First-principles data

With rev-vdW-DF2, we obtain for an ordered monolayer of the phosphonic acid C18H39O3P (R-PO(OH)2 → RPO3H* + H*, R = octadecyl, H* on a surface anion) on bare tetragonal SrTiO3(001), SrO-ended (4.95 molecules per nm², 3 per cell) a number of gauche bonds in the tails of 0 per cell, a mean number of bonds to the surface of 3.67 per molecule and a mean bond length from the molecule's O to the surface's Sr of 2.71 Å.
With HSE, we obtain for a silicon-on-gallium substitution adjacent to a phosphorus-site vacancy in GaP (charge -1, spin 1/2, about C1 symmetry, nucleus: Ga with 4 P at 2.36 to 2.37 Å, 3.99 Å from the atom with the most spin) (remark: a lower, rearranged state exists; the isotropic part lacks core polarization) an isotropic ⁶⁹Ga hyperfine coupling a of 121 MHz and an axial ⁶⁹Ga hyperfine coupling b (A∥ = a + 2b) of 6.17 MHz.
With HISS, we obtain for La on Al's site next to a vacancy of O in alpha-Al2O3 [R-3c] (net spin 0 μB at charge 0 and 1 μB at charge -1) (remark: such values missed their lab check) a vertical emission energy if radiative (electron capture at charge 0) of 0.37 eV, a vertical photoionization energy (electron release from charge -1) of 3.10 eV, a vertical emission energy if radiative (hole capture at charge -1) of 6.34 eV and a vertical photoionization energy (hole release from charge 0) of 9.08 eV.
Calculations on a PKA on the Se sublattice of WSe₂ (2H stacking, PKA with 3 bonded W, 150-atom cell, 0 K, lattice from r2SCAN+rVV10, launched along [0.8 -1 0.2 -0.14] (60° from a bonded neighbour), path 1.5 Å from the Se atom 3.0 Å in front, one trajectory with 15.7 eV recoil energy) with HSE06 on r2SCAN geometries (remark: not checked against measurements; may be off, as a trajectory didn't conserve energy well) yield a potential energy over the perfect crystal's (at the trajectory's highest frame) of 12.38 eV.
With r²SCAN, we obtain for an O atom (bonded to 2 Ga and 1 Zn; 2.97 Å from the defect) at an O vacancy holding two H (charge 0; as two H on metals; the missing O was bonded to 2 Ga and 1 Zn; nearest metals Ga at 1.7 Å, Ga at 2.9 Å, Ga at 3.1 Å, Zn at 3.6 Å and Ga at 3.7 Å) in amorphous Ga-Zn oxide (Ga:Zn = 1:1) (remark: not checked against measurements; a learned potential made the glass; includes a lasting rearrangement of the glass; with the core hole its sign may differ) an initial-state O 1s binding-energy shift (relative to its element's mean in the defect-free film) of -0.29 eV and an initial-state O 1s binding-energy shift (relative to the same atom without the defect) of -0.15 eV.
With LDA on PBEsol geometries, we obtain for a random distribution of Cu on the Ti sublattice of TiN [Fm3̄m] (24% of Ti sites, equivalent to 12.0 per 100 total lattice sites) a density of states at the Fermi level of 0.27 states/(eV atom).
With rev-vdW-DF2, we obtain for N₂H₄ on Mo(321) with 6.3 preadsorbed Br atoms per nm² (supercell area of 1.11 nm²) a net Bader charge on the adsorbate of 0.09 e, a work function change on adsorption of -0.33 eV and a highest harmonic wavenumber of the adsorbate of 3339 cm-1.
Calculations on the gas-phase dissociative ionization e⁻ + SiMe2(SMe) → SiMe2 + SMe⁺ (rearranged) + 2 e⁻ with r2SCAN-D4//ωB97X-D3(BJ) (remark: not checked against measurements) yield a thermochemical threshold energy at 0 K of 10.92 eV.